Computed values

According to GW (G0W0 from PBEsol), CdMgTe2 [P3m1] has a calculated smallest valence-to-conduction band gap at the same k-point of 2.185 eV.

According to PBE+D3(BJ), LiO2P [P3m1] has a volume per atom of 11.9 Å3/atom.

At the SevenNet-l3i5 (machine-learned potential) level, GaIn5N6 [R3] shows a bulk modulus B0 of 132 GPa.

According to rigid-ion Morse (force field), O6Sr2TiZr [I4/m] has a volume per atom of 13.1 Å3/atom.